Computed values

At the HSE06 level, Pb on Zr's site in monoclinic ZrO2 [P21/c] (charge +1, spin 1/2, about C1 symmetry, nucleus: O with 2 Zr at 2.07 to 2.18 Å and 1 Pb at 2.11 Å, 3.03 Å from the atom with the most spin) shows a ¹⁷O HFC principal value A_ii (lowest in magnitude) of 2.21 MHz, a principal component of A(¹⁷O) with the second-largest magnitude of 2.92 MHz, a largest-magnitude principal value of the ¹⁷O hyperfine tensor of -6.94 MHz and a core contribution to the ¹⁷O Fermi contact term of 2.26 MHz.

At the HSE06 level, a nearest-neighbor Sr_Hf–S_O pair in monoclinic HfO2 (charge -1, spin 1/2, on the O site with 3 Hf at a mean 2.08 Å, about C1 symmetry, nucleus: O with 3 Hf at 2.07 to 2.20 Å and 1 Sr at 2.42 Å, 3.02 Å from the atom with the most spin) (remark: this charge is never the stable one) shows a ¹⁷O HFC principal value A_ii (lowest in magnitude) of -4.79 MHz, a principal component of A(¹⁷O) with the second-largest magnitude of -4.82 MHz, a largest-magnitude principal value of the ¹⁷O hyperfine tensor of -16.9 MHz and a core contribution to the ¹⁷O Fermi contact term of 3.18 MHz.

At the HSE06 level, a nearest-neighbor Zn_Al–Ca_Al pair in corundum (Al2O3) (charge -1, spin 1/2, about C1 symmetry, nucleus: O with 4 Al at 1.85 to 1.98 Å, 2.58 Å from the atom with the most spin) shows a ¹⁷O HFC principal value A_ii (lowest in magnitude) of 0.80 MHz, a principal component of A(¹⁷O) with the second-largest magnitude of 0.84 MHz, a largest-magnitude principal value of the ¹⁷O hyperfine tensor of -13.8 MHz and a core contribution to the ¹⁷O Fermi contact term of 3.85 MHz.